First-principles data

When the recoil ejection of SiH2 from the surface of Si(100)-(2×1):H surface (initially one H per dimer atom) with HCl added at a coverage of 0.8 nm⁻² (6.438 eV center-of-mass recoil of SiH2 along the outward normal, with its Si atom 1.78 Å below the highest atom and 2 Si-Si bonds to the substrate, cell area 1.18 nm², T = 0 K, one trajectory) is calculated with r2SCAN molecular dynamics, the force on the SiH2 group directed back towards the surface at 8.47 fs is 3.00 eV/Å, the force on the SiH2 group directed back towards the surface at 18.21 fs is 3.57 eV/Å, the force on the SiH2 group directed back towards the surface at 29.14 fs is 3.25 eV/Å, the force on the SiH2 group directed back towards the surface at 47.27 fs is 2.44 eV/Å, the force on the SiH2 group directed back towards the surface at 87.03 fs is 0.54 eV/Å and the force on the SiH2 group directed back towards the surface at 157.49 fs is -0.03 eV/Å. We ran r2SCAN molecular dynamics on the recoil ejection of SiH2 from the surface of HCl-modified H:Si0.5Ge0.5(100)-(2×1) (0.8 added HCl/nm², originally one H per dimer atom) (6.202 eV center-of-mass recoil of SiH2 along the outward normal, with its Si atom 1.84 Å below the highest atom and 2 Si-Si bonds to the substrate, cell area 1.22 nm², T = 0 K, one trajectory) and found that its force on the SiH2 group directed back towards the surface at 8.61 fs is 2.97 eV/Å, its force on the SiH2 group directed back towards the surface at 18.56 fs is 3.61 eV/Å, its force on the SiH2 group directed back towards the surface at 29.89 fs is 3.28 eV/Å, its force on the SiH2 group directed back towards the surface at 48.21 fs is 1.46 eV/Å, its force on the SiH2 group directed back towards the surface at 79.01 fs is 0.18 eV/Å and its force on the SiH2 group directed back towards the surface at 114.21 fs is 0.1 eV/Å.